Task: estimate the HSE06@PBE result for the (100) surface of HfO2 in Pca21 (5.2 Å film).
Answer: valence band maximum below the vacuum level 8.62 eV

Task: estimate the revTPSS result for a neutral Al vacancy (site 2 of 3) in MoAl5 in P6322 (48-atom cell) (remark: doubtful).
Answer: DOS within ~0.4 eV of EF 0.281 states/eV per atom

Q: What does LDA give for a tungsten substitutional on niobium (W_{Nb}) in VNbS4 in P-6m2 (1 out of 4)?
A: The DOS within ~0.4 eV of EF is 0.591 states/eV per atom, the spin polarization near the Fermi level is -10.96 %, the total magnetization of the cell is 2.987 μ_B and the maximum local spin moment is 0.633 μ_B.

Task: estimate the PBE result for AgCuCl2 in P3m1.
Answer: bulk elastic modulus 36 GPa

Task: estimate the HSE06@PBE result for GeO2 in C2.
Answer: computed widest DOS gap near the Fermi level EF 5.282 eV and computed HOMO-LUMO gap 5.282 eV
Experiment gives GeO2 (rutile, P42/mnm) an optical gap of 5.35 eV (direct-allowed transition).

Q: What does MACE-MPA-0 (machine-learned potential) give for NaLiH8N6C6O8 in P1 (remark: doubtful: it includes the strain energy of another functional's geometry)?
A: The mixing energy relative to NaH4N3C3O4 and LiH4N3C3O4 in the P-1 structure is 3.783 meV per atom.

Task: estimate the PBE result for WReO6 in P4/mmm.
Answer: cell parameter a 3.814 angstrom and c 7.631 angstrom

Q: What does PBE give for the (100) surface of Co2NiSi6 in Immm (5.7 Å film)?
A: The mean nearest-neighbour distance is 2.307 angstrom, the film thickness measured between the outermost atomic centers is 3.825 angstrom and the minimum atomic pair distance r_min is 2.296 angstrom.

Task: estimate the PBE result for the PtNiSi2 (1 1 0) surface in P4mm (slab thickness = 6.9 Å).
Answer: workfunction 4.90 eV

Task: estimate the SevenNet-l3i5+D3(BJ) (machine-learned potential) result for Mg substituting for Lu in LaY2LuO6 in P3m1 (1 in 4).
Answer: ΔE_sub 4.55 eV

Q: What does PBEsol give for Mo3Al in Immm?
A: The atomic volume is 15.1 Å³ per atom.

Q: What does PBEsol give for MnCo in P-6m2?
A: The atomic volume is 10.0 Å³ per atom.

Q: What does PBE give for Cu3NbSe2S2 in Cmm2?
A: The directionally averaged hole effective mass (harmonic mean) is 0.688 m_0, the ω_max(Γ) of the simulation cell is 410.0 1/cm and the mixing energy relative to Cu3NbS4 and Cu3NbSe4 in the P-43m structure is -3.071 meV per atom.

Q: What does PBEsol give for a (0 1 0) slab of HZO (HfZrO4) in Pc (slab thickness = 5.1 Å) (remark: doubtful: it includes the strain energy of another functional's geometry)?
A: The E_surf is 1.71 J m-2.

Task: estimate the PBE+D3(BJ)+U result for MgCd2Zn3Se6 in P31m.
Answer: atomic volume 24.9 Å³ per atom

Task: estimate the r2SCAN result for Ba2SrTi3O9 in Cmmm.
Answer: average electron effective mass 0.63 m_0

Task: estimate the r2SCAN result for the gamma-molybdenum monocarbide (11-20) surface (slab thickness = 4.3 Å) (remark: doubtful: it includes the strain energy of another functional's geometry).
Answer: E_surf 3.59 J m-2

Task: estimate the LDA result for the TaW (0 1 0) surface in Imma (slab thickness = 9.1 Å).
Answer: DOS within ~0.2 eV of EF 0.799 states/eV per atom

Task: estimate the optB88-vdW result for a neutral selenium-site vacancy (VSe) (site 1 of 6) in InAlSe2 in Cm (relative to the pure elements, supercell of 36 atoms) (remark: doubtful: it includes the strain energy of another functional's geometry).
Answer: formation enthalpy 3.06 eV

Q: What does LDA give for GeTe in Ibam (remark: doubtful: it includes the strain energy of another functional's geometry)?
A: The formation energy is 0.10 eV/atom.
In experiments on GeTe (R3m), the formation enthalpy is -33.5 kJ/mol.

Task: estimate the r2SCAN result for TiCoNiSi6 in I4mm (remark: doubtful: it includes the strain energy of another functional's geometry).
Answer: formation energy -0.37 eV/atom

Q: What does PBE give for the (001) surface of LuN in Fm-3m (7.1 Å film)?
A: The mean nearest-neighbour distance is 2.295 angstrom, the film thickness measured between the outermost atomic centers is 4.600 angstrom and the minimum atomic pair distance r_min is 2.290 angstrom.

Q: What does LDA give for the Al5InSb6 (10-10) surface in P31m (slab thickness = 19.6 Å)?
A: The CBM depth below vacuum is 4.15 eV.

Q: What does WC give for a (010) film of TiRuO4 (~13 Å slab cut parallel to {110} of the tetragonal parent structure, with S occupying the outermost O sites)?
A: The magnetic moment per atom is 0.09 μB/atom.